Simulation summary

Within GGA-PBEsol, WCo4Pt in F-43m is found to have a mean density of states in a window of roughly ±0.2 eV centred on E_F of 1.477 states/eV per atom, a spin polarisation of the electronic states near the Fermi level of -57.06 %, a G_VRH of 137.1 GPa, a Young's modulus E in the Hill approximation of 354.7 GPa, an elastic stiffness c11 of 468.0 GPa and an elastic stiffness c12 of 196.3 GPa.